Calculated properties

With one-shot HSE06 on r²SCAN+rVV10 orbitals and geometries, we obtain for an m-HfO2 (-111) slab in vacuum (P21/c, 5 cation layers) (HCl adsorbed on both faces, 3 per 44 Å² on each) (remark: not checked against measurements) a surface energy (mean of both faces, relative to the crystal and free HCl at 0 K) of -0.18 J/m2, an energy relative to the bulk monoclinic (P21/c) phase and free HCl at 0 K of -47.8 meV per cation and an energy change from the bare film (per HCl taken up, negative if favorable) of -1.183 eV.

Calculations on the reaction O(surface) + 2 HCl(g) → 2 Cl(surface) + H2O(g) on initially bare bixbyite In2O3(111) surface after replacement of 3.4 O/nm² with Cl (2 Cl per O replaced) (1.78 nm^2 surface supercell) with RPBE//r²SCAN+rVV10 (remark: not checked against measurements; a rebuilt layer, which a real surface needn't reach) yield a mean reaction energy (from zero up to this coverage) of -1.36 eV and a mean reaction energy (from 1.7 per nm² up to this coverage) of -0.62 eV.

Calculations on interstitial O near the interface of SiO2 on Si(110) (7.9 Å into the Si from interface 1, bonded to 2 Si at charge 0, Fermi level at the VBM of Si, against O2 molecules) with HISS (remark: one site in one model; not checked against measurements) yield a formation energy (charge 0) of -2.84 eV.

With rev-vdW-DF2, we obtain for the reaction TiH(NH)* → TiH* + NH* on N/Ti-terminated TiN(100) (remark: this method puts whole depositions too far uphill) a reaction energy (each species adsorbed separately) of 2.38 eV.

With RPBE//rev-vdW-DF2, we obtain for an adlayer of iPr-dad on Si-terminated NiSi2(111) (1.54 nm² cell, iPr-dad: 1,4-diisopropyl-1,4-diazabutadiene) (remark: not checked against measurements) a mean adsorption energy per adsorbate (negative if bound) (0.7 per nm²) of -0.89 eV, a mean adsorption energy per adsorbate (negative if bound) (1.3 per nm²) of -0.86 eV and a mean adsorption energy per adsorbate (negative if bound) (2.0 per nm²) of 0.39 eV.

Calculations on the H-Si pair (H_{i}–Si_{N}) in beta-Si3N4 (P6_3/m) (charge -1, spin 1/2, on the N site with 3 Si at a mean 1.74 Å, about C1 symmetry, nucleus: Si with 1 H at 1.57 Å and 3 Si at 2.14 to 2.22 Å, part of the defect and with the most spin) with DD-PBE0 on HSE06 geometries (remark: this charge is never the stable one; the isotropic part lacks core polarization) yield an isotropic ²⁹Si hyperfine coupling a of -487 MHz and an axial ²⁹Si hyperfine coupling b (A∥ = a + 2b) of 13.4 MHz.

Calculations on an N atom (bonded to 3 Si at 1.73 to 1.88 Å; 1.9 Å from the defect's centre; 0.9 Å into the 4H-SiC from the interface) at a Si dangling bond (backed by two C and one N) (charge -1; 0.4 Å into the 4H-SiC from the interface) in a stack of nitrided SiO2 on 4H-SiC(11-20) with HSE06 (remark: one small model of the interface) yield an intrinsic-atomic-orbital (IAO) charge of N (ground state) of -1.05 e.

With r2SCAN, we obtain for F on O's site in amorphous In-Ga oxide (In:Ga = 1:1) (at an O site originally bonded to In at 2.05 Å, In at 2.06 Å, In at 2.09 Å) (remark: a learned potential made the glass; not checked against measurements; one site in one model; the ion has left its site, so it's more like an interstitial near a neutral vacancy) a transition level below conduction band (+1/-1) of -0.76 eV.

With HSE06, we obtain for Ta on Si's site in diamond cubic Si (Fd-3m) (with the pure elements as reservoirs) (remark: a hybrid suits this metal reservoir poorly; not checked against measurements) a formation energy with Fermi level in mid gap of 3.60 eV, a most stable charge with Fermi level in mid gap of 0.00 e, a formation energy with Fermi level at valence band top (charge +1) of 3.30 eV, a formation energy with Fermi level at valence band top (charge 0) of 3.60 eV and a formation energy with Fermi level at valence band top (charge -1) of 4.42 eV.

Calculations on Rh_4 on ML 1T-PtSe2 (minimum-energy surface-parallel geometry) with r²SCAN+rVV10 (remark: the flat form isn't level) yield a shortest Rh-Rh distance within the cluster of 2.64 Å, a shortest distance to a surface Se atom of 2.25 Å, a net Bader charge on the cluster of 0.19 e, a net Hirshfeld spin moment on the cluster of 1.7 μB and an adhesion energy against the free cluster frozen in this shape (positive if bound) of 8.05 eV.

Calculations on one He atom in amorphous Al2SiO5 (at one cell's bottleneck, in a ring of 4 Al, 2 Si and 6 O atoms, centred 1.73 Å from the nearest atom of the undisturbed glass, closest contact He to O 2.11 Å) with r²SCAN on r²SCAN+rVV10 geometries (remark: not checked against measurements; a learned potential made the glass) yield a barrier to permeation (highest point of the easiest path through the glass, relative to the free gas) of 0.99 eV and a barrier to diffusion (highest point of the easiest path through the glass, relative to the lowest site) of 0.95 eV.

With r²SCAN-D4//ωB97X-D3(BJ), we obtain for the reactant complex (RC) for MoOF4 + Si(OCH3)(OSiH3)3 → MoO(CH3O)F3 + SiF(OSiH3)3 in the gas phase (singlet; second reactant: a molecular model of a methoxy group; surface modeled: silica) (remark: not checked against measurements) an enthalpy at 298 K relative to the separated reactants of -74.2 kJ/mol.

With RPBE//rev-vdW-DF2, we obtain for RhF4/RhAl(110) with mixed Al/Rh termination (remark: the same calculation in rev-vdW-DF2 missed its lab check) an adsorption energy (negative if bound) of -5.20 eV and a formation energy (against Rh(s), HF(g) and H2(g)) of -0.53 eV.

With r²SCAN ΔSCF, we obtain for a hydroxyl's O at interstitial H (charge -1; with two electrons trapped on metals) in Ga-Zn-O in the amorphous phase (Ga:Zn at. ratio 5:1) (remark: a learned potential made the glass; without the cell's charged background, about 0.2 eV higher per unit of positive charge; some sites may ionize in a larger cell; some sites include a lasting rearrangement of the glass; most sites are probably less stable than at charge +1) a core-level O 1s binding-energy shift (relative to its element's mean in the defect-free film, mean over 8 sites) of 0.97 eV, a core-level O 1s binding-energy shift (relative to its element's mean in the defect-free film, lowest of 8 sites) of -0.14 eV, a core-level O 1s binding-energy shift (relative to its element's mean in the defect-free film, highest of 8 sites) of 1.69 eV, a core-level O 1s binding-energy shift (relative to its element's mean in the defect-free film, mean over the 4 sites where it's bonded to 2 Ga) of 1.30 eV and a core-level O 1s binding-energy shift (relative to its element's mean in the defect-free film, mean over the 3 sites where it's bonded to 1 Ga and 1 Zn) of 0.29 eV.

With RPBE//PBE0-D3(BJ), we obtain for the gas-phase reaction AlH2(CH3CH(CH3)O) → AlH2(CH3) + CH3CHO (remark: not checked against measurements) a reaction enthalpy at 298 K of 127.6 kJ/mol.

With LAK on r²SCAN geometries, we obtain for an O atom (bonded to 2 In and 2 Zn at 2.00 to 2.25 Å) in amorphous InGaZnO4 of low density (4.75 g/cm³) (defect-free, quenched sample 5) (remark: such values missed their lab check; a learned potential made the glass) a quadrupole coupling C_Q of ¹⁷O of -1.76 MHz.

With HISS, we obtain for Cl_i defect in amorphous In-Zn oxide, cation ratio In:Zn = 1:3 (at a site where it rests at charge -1 as a chloride ion, with Cl bonded to Zn at 2.37 Å, Zn at 2.56 Å, Zn at 2.73 Å, Zn at 2.74 Å, Zn at 2.79 Å, Zn at 2.84 Å, Fermi level at the conduction band minimum, against ½Cl2) (remark: a learned potential made the glass; not checked against measurements; one site in one model; includes a lasting rearrangement of the glass) a formation energy (charge -1) of -0.57 eV.

With ωB97M-V//ωB97X-D3(BJ), we obtain for gaseous SF4CF3 (remark: not checked against measurements) an adiabatic electron affinity of 4.27 eV.

With r²SCAN ΔSCF on r²SCAN+rVV10 geometries, we obtain for a surface Ru atom (bonded to 6 Al and 4 Ru, and to F of the adsorbate; level with the adsorbate-free surface's top heavy atom) beside reacted CF (split into C (on Al and Ru) and F (on Al and Ru)) on bare RuAl(110) (coverage 1.00 per nm²) (remark: its lab check passed, but had no case like this; other products may be lower) a core-level Ru 3d5/2 binding-energy shift (relative to the substrate's own line) of -0.16 eV, an initial-state part of the Ru 3d5/2 shift (relative to the substrate's own line) of 0.01 eV and a final-state (screening) part of the Ru 3d5/2 shift (relative to the substrate's own line) of -0.17 eV.

Calculations on wurtzite Al0.67Sc0.33N with Mg on 12.5% of the cation sites and compensating vacancies on 4.17% of the N sites (stress-free, one quasi-random Al26Sc16Mg6N46 cell, single domain) with LDA (remark: not checked against measurements) yield a piezoelectric constant e33 of 3.30 C/m², a piezoelectric constant e31 of -0.73 C/m², a piezoelectric constant e15 of -0.23 C/m² and a piezoelectric constant e31,f of a clamped film of -3.92 C/m².

With HSE06 on r²SCAN geometries, we obtain for an O atom (neighbours Ga at 1.80 Å (which has 4 O), Ga at 1.82 Å (4 O), Ga at 2.34 Å (4 O); 3.01 Å from the defect) at an O vacancy (charge 0; the missing O was bonded to 3 Ga; nearest metals Ga at 1.1 Å, Ga at 1.7 Å, Ga at 2.6 Å, Ga at 3.1 Å and Ga at 3.5 Å) in Ga2O3 (amorphous) (remark: such values missed their lab check; a learned potential made the glass) a quadrupole coupling C_Q of ¹⁷O of 5.75 MHz and a field-gradient asymmetry η of 0.75.

Calculations on RuO4 on α-cristobalite SiO2(101) with 2.4 trimethylsiloxy and 2.4 OH groups per nm² (non-dissociative adsorption, θ = 0.61 nm⁻²) with r²SCAN+rVV10 (remark: one of several forms of this termination; at best metastable, as a reacted form is lower in r2SCAN+rVV10) yield a deformation energy of the surface of 0.07 eV, a deformation energy of the adsorbate of 0.01 eV, an interaction energy of the deformed adsorbate and surface of -0.69 eV, a nonlocal dispersion term of the adsorption energy of -0.38 eV, a zero-point energy change on adsorption of 0.02 eV and a highest harmonic wavenumber of the adsorbate of 981 cm-1.

With ωB97X-D3(BJ), we obtain for gaseous ReI3 (name: rhenium triiodide) a harmonic wavenumber (mode 1 of 6 in ascending order) of 4 cm-1, a harmonic wavenumber (mode 2 of 6 in ascending order) of 45 cm-1, a harmonic wavenumber (mode 3 of 6 in ascending order) of 60 cm-1, a harmonic wavenumber (mode 4 of 6 in ascending order) of 185 cm-1, a harmonic wavenumber (mode 5 of 6 in ascending order) of 240 cm-1 and a harmonic wavenumber (mode 6 of 6 in ascending order) of 256 cm-1.

With PBEsol on rescaled r²SCAN geometries, we obtain for F diffusing interstitially in Ni2Si (Pnma) (remark: not checked against measurements) a migration barrier for diffusion along [010] (without zero-point energy) of 0.34 eV and a migration barrier for diffusion along [010] (with zero-point energy from r2SCAN) of 0.33 eV.

With r2SCAN, we obtain for N bound to the Ti vacancy in TiAl (P4/mmm) (N coordinated by 2 Al and 3 Ti, vacancy formation energy included, N referenced to N2 gas and removed Ti to elemental Ti) (remark: not checked against measurements; run without spin, though r2SCAN would give the crystal moments; a site further from the vacancy may bind it more) a solution energy (without zero-point energy) of -0.26 eV and a solution energy (with zero-point energy) of -0.25 eV.

With DD-RSH-CAM, we obtain for an As-for-Ce substitution (As_{Ce}) in cubic CeO2 (remark: r2SCAN misplaces the host's 4f levels; this method missed its lab check) a transition level above valence band (+1/0) of 3.41 eV and a transition level below conduction band (+1/0) of 1.73 eV.

With rev-vdW-DF2 with spin-orbit coupling, we obtain for a 5-layer stack of WSe2 in AbA CaC AcA CaC AbA stacking (sites lettered from the bottom, anions in capitals) (remark: not checked against measurements) a valence band maximum relative to the vacuum above (at Γ) of -5.084 eV, a share of the valence band maximum on layer 1 from the bottom of 7 %, a share of the valence band maximum on layer 2 from the bottom of 26 %, a share of the valence band maximum on layer 3 from the bottom of 34 %, a share of the valence band maximum on layer 4 from the bottom of 26 % and a share of the valence band maximum on layer 5 from the bottom of 7 %.

Calculations on an In atom (bonded to 5 O at 2.05 to 2.17 Å) in a-InGaZnO (In:Ga:Zn = 5:1:3) (quenched structure 3, no defects) with r²SCAN with semicore states (remark: such values missed their lab check, which had only other elements; a learned potential made the glass) yield a quadrupole coupling C_Q of ¹¹⁵In of -191 MHz.

Calculations on the reaction OH(surface) + 1/2 Br2(g) → Br(surface) + 1/2 O2(g) + 1/2 H2(g) on rearranged hydroxylated hexagonal La2O3(0001) surface with OH groups, after substitution of Br for 5.0 OH per nm² (1.20 nm^2 surface supercell) with RPBE//r²SCAN+rVV10 (remark: not checked against measurements; a rebuilt layer, which a real surface needn't reach) yield a mean reaction energy (from zero up to this coverage) of 1.21 eV.

Calculations on the vacancy-vacancy pair (Vac_{Si}–Vac_{O}) in hafnon (HfSiO4) (charge -1, spin 1/2, about C1 symmetry, nucleus: Si with 4 O at 1.62 to 1.63 Å, 5.46 Å from the atom with the most spin) with HSE06 (remark: this charge is never the stable one; the isotropic part lacks core polarization) yield a principal ²⁹Si hyperfine value (smallest in size) of -0.46 MHz, a principal ²⁹Si hyperfine value (middle in size) of -0.50 MHz and a principal ²⁹Si hyperfine value (largest in size) of -1.04 MHz.

Calculations on interstitial oxygen in a monoclinic HfO2(010) stack between Pt(111) electrodes (at a distance of 9.6 Å from the surface atomic plane of the electrode at interface 2, within monoclinic HfO2, areal concentration 9.4×10¹³ cm⁻²) with r2SCAN (remark: one site in one model; a lone defect's would differ; only one void was searched; not checked against measurements) yield a formation energy at the electrode's Fermi level (against O2 molecules) of 0.50 eV.

Calculations on the dissociation step *Ru(C2H5)(CO)2 → *Ru(CO)2 + *C2H5 on the (10-15) facet of Ru with RPBE//rev-vdW-DF2 (remark: the top lies below the separated reactants or products) yield an activation barrier from the adsorbed reactant of -0.10 eV.